a-InGaZnO₄ model prepared by cooling at 3 K/ps, O atom (bonded to 3 Ga and 1 Zn at 1.93 to 2.29 Å), defect-free, quenched sample 4 by r²SCAN (remark: such values missed their lab check; a learned potential made the glass; the sign means little, as η is near 1) → NQCC C_Q for ¹⁷O -2.76 MHz, electric-field-gradient (EFG) asymmetry η 0.94
4H-SiC (P63mc) with As on 0.781% of the C sites (3.8×10²⁰ cm⁻³), periodic array of neutral dopants, site beside 4 Si (hexagonal), at the undoped r2SCAN lattice, site symmetry 3m, no spin-orbit coupling by LAK on r2SCAN geometries (remark: the same calculation in HSE06 missed its lab check; another form is close in energy, and other methods may prefer it) → rigid-band electron optical effective mass of the undoped host at equal carrier density 0.422 mₑ, unscreened plasma frequency ħω_p (rigid-band model of the undoped host, same electron density) 1.11 eV
gaseous TaO(OMe)3⁺, doublet, cation of: trimethoxooxotantalum by ωB97X-D3(BJ) → minimum Ta–O distance between central atom and ligand 1.822 Å, longest Ta–O distance from the central atom to a ligand 1.922 Å, min ∠O-Ta-O 103 deg, maximum O–Ta–O valence angle 114 deg
Pca2₁ ZrO₂ with 6.25% Ti on the cation sites, (111) film at +2% biaxial strain, one quasi-random Zr30Ti2O64 cell, uniform polarization reversal with the polar and spacer layers swapping roles by HSE06 on r2SCAN+rVV10 geometries → calculated electronic band gap (at the transition state) 4.93 eV
gas-phase reaction Ta(NtBu)(NMe2)3 + H2O → Ta(NtBu)(NMe2)2(OH) + HNMe2 by PBE0-D3(BJ) → imaginary frequency of the transition state (absolute value) 492 cm⁻¹, transition-state O-H bond length (bond being broken) 1.107 Å, transition-state Ta-N bond length (bond being broken) 2.155 Å, r‡(N···H), forming 1.420 Å, r‡(Ta···O), forming 2.294 Å
RuAl(110) (clean surface), surface Ru atom (bonded to H, 6 Al and 4 Ru, and to C of the adsorbate; 0.2 Å above the adsorbate-free surface's top heavy atom; one of 2 alike) beside intact adsorbed (benzene)(1,3-cyclohexadiene)ruthenium, coverage 1.00 per nm² by PBEsol ΔSCF on r2SCAN+rVV10 geometries (remark: its lab check passed, but had no case like this; partly dissociated, with a bond stretched by over 18%; its calibration, in a metal, may not carry over; at best metastable, as a reacted form is lower) → Ru 3d5/2 XPS peak position on a Fermi-referenced binding-energy scale calibrated with one measured line 278.95 eV
clean NiSi(010) (Pnma setting, b the shortest axis), Cl atom (bonded to Si, and to Ni of the surface; one of 2 alike) of intact adsorbed SiCl4, coverage 0.89 per nm² by r2SCAN ΔSCF on r2SCAN+rVV10 geometries (remark: its lab check passed, but had no case like this; the thin slab distorts; the surface is metastable, as it has a lower form; at best metastable, as a reacted form is lower) → Cl 2p3/2 XPS peak position on a Fermi-referenced binding-energy scale calibrated with one measured line 198.44 eV
adsorbate-free Ru(0001) surface, ordered monolayer of the thiol C11H24OS (R-SH → RS* + ½ H2, R = 11-hydroxyundecyl), 5.29 molecules per nm², 1 per cell by optB88-vdW on rev-vdW-DF2 geometries (remark: not checked against measurements; noisy by about 0.05 eV) → WF of the uncoated surface 5.31 eV
gaseous CF3C(O)OC(O)CF2 by ωB97M-V//ωB97X-D3(BJ) (remark: not checked against measurements) → AIE (cation rearranges) 8.05 eV
anatase TiO2 [I41/amd], Al on Ti's site, charge +1, spin 1, about Cs symmetry, nucleus: Ti with 6 O at 1.85 to 2.28 Å, 2.06 Å from the atom with the most spin by HSE (remark: a lower, rearranged state exists) → ⁴⁷Ti hyperfine matrix eigenvalue with the smallest absolute value 2.77 MHz, ⁴⁷Ti principal hyperfine coupling constant (intermediate in magnitude) 3.02 MHz, principal titanium-47 hyperfine parameter of greatest magnitude 3.05 MHz, core spin-polarisation contribution to the ⁴⁷Ti Fermi contact term -0.97 MHz
gas-phase reaction WCp2H2 + HF → WCp2HF + H2 by transition-state theory on ωB97M(2)//PBE0-D3(BJ) (remark: not checked against measurements; the barrier from the reactants' complex may be much higher) → log10 of the pseudo-first-order rate coefficient (s⁻¹) at 200 °C under 100 Pa of the co-reactant -15.7, log10 of the pseudo-first-order rate coefficient (s⁻¹) at 300 °C under 100 Pa of the co-reactant -12.4, log10 of the pseudo-first-order rate coefficient (s⁻¹) at 400 °C under 100 Pa of the co-reactant -10.0
two-atom system of uncharged Be and I in free space, lowest electronic state found, classical scattering by the repulsive part of the potential, by centre-of-mass energy by scalar-relativistic ωB97M-V (remark: not checked against measurements; the basis may hold a barely bound electron too tightly) → elastic momentum-transfer cross section Qm at 3000 eV 0.256 Å²
tetragonal HfSiO₄ [I4₁/amd], oxygen divacancy, in its lowest form at each charge by DD-r2SCAN (remark: not checked against measurements) → (+1/+2) charge transition level above the VBM 4.07 eV, rate of change with pressure of ET − EV for the (+2/+1) level -19 meV/GPa, pressure derivative of the (+2/+1) level depth below the conduction-band minimum 43 meV/GPa
zinc-blende SiGe, defect pair of P at the Ge position and a vacant Si site, an ordered alloy, charge -2, spin 1/2, about Cs symmetry by r2SCAN on HSE06 geometries → N↑ − N↓ summed over all Ge atoms 0.60 electrons, N↑ − N↓ summed over all P atoms 0.01 electrons, N↑ − N↓ summed over all Si atoms 0.39 electrons
RuO₄ adsorbed on the clean α-Al₂O₃(0001) surface, coverage 0.73 per nm², intact by rev-vdW-DF2//r2SCAN+rVV10 (remark: not checked against measurements; the gap nearly closes, so it's sensitive to the cell and method) → adsorption energy (negative if bound) -1.40 eV
clean Ge(001)-2×1, strained by −1.5% in its plane, reaction Ge2H6(g) → GeH3* + GeH3* (dissociative adsorption; the two halves go to facing atoms of two dimer rows) at whichever two nearby dimer atoms give the lowest path (bare Ge and bare Ge), 2.48 nm² cell by r2SCAN+rVV10 → Ge-Ge distance at the transition state (a bond that the reaction forms, shorter of two) 2.70 Å, Ge-Ge distance at the transition state (a bond that the reaction forms, longer of two) 2.95 Å, TS bond length of the Ge–Ge bond that is cleaved 2.70 Å, lower bound on the magnitude of the imaginary frequency at the transition state 115 cm⁻¹
wurtzite AlN with 16.7% Mg and 16.7% Zr on the cation sublattice, (0001) film at +3% biaxial strain, one quasi-random Al32Mg8Zr8N48 cell by r2SCAN+rVV10 → density (ρ) 3.626 g/cm3, effective polar phonon frequency (⊥ c) 570 cm⁻¹, effective polar phonon frequency parallel to c 436 cm⁻¹
aqueous conversion of [Ru(C6H4O2)(H2O)4] (octahedral, singlet, ligand bound by 2 phenolic O) to [Ru(C6H5O2)(OH)(H2O)4] (octahedral, singlet, ligand bound by 1 phenolic O, protonated at phenolic O), balanced by liquid water; ligand, in any protonation state: catecholate by PBE0-D3(BJ)/SMD//B3LYP-D4 with no outer waters (remark: not checked against measurements) → ΔG° at 25 °C 31.5 kJ mol⁻¹
Mn at the Σ7 (321)[-111] symmetric tilt grain boundary in fcc Rh, substituting for Rh, 1.23 solute atoms per nm² by PBEsol + Landauer transport (remark: the same calculation in r2SCAN missed its lab check on pure metals' clean boundaries; what a magnetic solute adds depends strongly on the functional; may not be converged) → increase in resistance-area product over the clean boundary 0.030 fΩ m², specific resistance 0.536 fΩ m², mean reflection coefficient for electrons 55.2 %, area-normalised Landauer conductance, G/A 1.029 ×10¹⁵ S/m²
non-crystalline SiO₂ with 4.1 surface OH groups per square nanometer, reaction O-H* + HfCpCl3 → O-HfCl3* + CpH (HfCpCl3 = trichloro(cyclopentadienyl)hafnium) at a full inhibitor layer of bis(dimethylamino)dimethylsilane (bound by SiMe2(NMe2)2 + H* → SiC4H12N* + C2H7N; 2.1 per nm²), less one molecule per cell,, 1.45 nm² cell, gas at 10 Pa by transition-state theory on rev-vdW-DF2//r2SCAN+rVV10 (remark: not checked against measurements; one patch of a glass that a learned potential made; the reference layer relaxed to a lower form; the slab has a lower form; with estimated vibrations) → log10 of the site-normalized net reaction rate in s⁻¹ at 150 °C, with competing channels neglected -13.8, log10 of the site-normalized net reaction rate in s⁻¹ at 250 °C, with competing channels neglected -11.7, log10 of the site-normalized net reaction rate in s⁻¹ at 350 °C, with competing channels neglected -10.2
Σ25 (430)[001] symmetric tilt grain boundary in CsCl-type IrAl by r2SCAN + Landauer transport (remark: this method missed its lab check on pure metals' clean boundaries; a lower structure may exist; may not be converged) → specific resistance 4.95 fΩ m², mean reflection coefficient for electrons 60.5 %, area-normalised Landauer conductance, G/A 0.1224 ×10¹⁵ S/m²
a-In₂O₃, In atom (bonded to 6 O; 3.22 Å from the defect) at interstitial H (charge +1; as a hydroxyl; nearest metals In at 2.7 Å, In at 2.8 Å, In at 3.1 Å, In at 3.2 Å and In at 3.2 Å) by LAK on r2SCAN geometries (remark: such values missed their lab check, which had only other elements; a learned potential made the glass; includes a lasting rearrangement of the glass) → ¹¹⁵In nuclear quadrupole coupling constant (C_Q) -74 MHz
YF₃(010) surface, reaction Y* + 3 F* + PMe3(g) → Y vacancy + YF3(PMe3)(g) at a top Y atom (originally bonded to 8 F), 1.66 nm² cell by rev-vdW-DF2//r2SCAN+rVV10 (remark: not checked against measurements) → overall reaction energy, normalised to the number of atoms removed 4.43 eV
Cl/NbSi₂(101̄2) adlayer system with atomic Cl on the Si termination, 1.53 nm² cell by rev-vdW-DF2 (remark: not checked against measurements) → E_form per adsorbate (mean, 0.7 nm⁻², Cl₂(g) reference) -2.31 eV, E_form per adsorbate (mean, 2.6 nm⁻², Cl₂(g) reference) -2.31 eV, E_form per adsorbate (mean, 3.9 nm⁻², Cl₂(g) reference) -2.28 eV, E_form per adsorbate (mean, 5.2 nm⁻², Cl₂(g) reference) -2.23 eV
diamond cubic Si [Fd-3m], interstitial N next to interstitial O, charge -1 by r²SCAN (remark: such values missed their lab check; one k-point can split like atoms by about 0.3 eV; the frozen core may make Si's shifts 10 to 20% too large) → initial-state EB(defective) − EB(pristine) for Si 2p, averaged over 2 atoms 4.1 Å from the defect center -0.35 eV, initial-state EB(defective) − EB(pristine) for Si 2p, averaged over 2 atoms 4.2 Å from the defect center -0.42 eV, initial-state shift in Si 2p core-electron binding energy (ΔCEBE) from its perfect-crystal value, for a single atom 4.5 Å from the defect center -0.12 eV, initial-state shift in Si 2p core-electron binding energy (ΔCEBE) from its perfect-crystal value, for a single atom 4.7 Å from the defect center -0.14 eV
bond scission in CCN* to give CN* and a carbon adatom on the Ru/Si-terminated (110) facet of RuSi in its CsCl-type phase by r2SCAN+rVV10//rev-vdW-DF2 (remark: not checked against measurements) → reaction energy for separately adsorbed reactants and products 0.14 eV
reaction Ti(N(CH3)2)* + H* → Ti* + HN(CH3)2* on N/Ti-terminated TiN(100) by rev-vdW-DF2 (remark: this method missed its lab check; the saddle is only one stage's, and another may be higher; DFT didn't follow the whole path) → activation barrier with respect to the separately adsorbed reactants 1.28 eV
Ca-doped polar orthorhombic Hf₀.₅Zr₀.₅O₂ (Pca2₁) with Ca on 3.12% of cation sites and charge-compensating vacancies on 1.56% of O sites, (111) film at +2% biaxial strain, one quasi-random Zr16Hf15CaO63 cell, uniform polarization reversal with the polar and spacer layers swapping roles by GGA-PBEsol (remark: not checked against measurements; another path to the same state is lower) → polarization reversal barrier 69.9 meV per formula unit
initially bare NiAl(110), after adsorbing 4.3 S per nm², removal of one surface atom as Ni(g), 0.92 nm² cell by r2SCAN+rVV10 (remark: not checked against measurements; an upper bound) → E_rem, lowest value among the sites found, any ligands sourced from the surface 5.70 eV
gas-phase ion-pair dissociation e⁻ + InCl(AsH₃) → In(AsH₃)⁺ + Cl⁻ + e⁻ by B2GP-PLYP-D3(BJ)//ωB97X-D3(BJ) (remark: not checked against measurements) → 0 K thermochemical threshold energy 6.15 eV
Sr-doped polar orthorhombic ZrO₂ (Pca2₁) with Sr on 3.12% of cation sites and charge-compensating vacancies on 1.56% of O sites, (111) film at +3% biaxial strain, one quasi-random Zr31SrO63 cell, uniform polarization reversal with oxygen crossing the cation planes, through Pbcm by r2SCAN+rVV10 (remark: this method missed its lab check; real films switch at far lower fields) → intrinsic coercive field from the maximum slope of the switching path, forward 15.1 MV/cm, homogeneous-switching coercive field from the path's steepest slope, backward 14.5 MV/cm
monoclinic Ga₂O₃, vacant Ga site, charge 0, spin 1/2, on the Ga site with 4 O at a mean 1.84 Å, about C1 symmetry, nucleus: Ga with 6 O at 1.92 to 2.20 Å, 2.2 Å from the atom with the most spin by HSE (remark: this charge is never the stable one; the isotropic part lacks core polarization) → gallium-69 hyperfine parameter along the principal axis of weakest coupling -16.7 MHz, gallium-69 hyperfine parameter along the principal axis of second-strongest coupling -18.6 MHz, gallium-69 hyperfine parameter along the principal axis of strongest coupling -18.6 MHz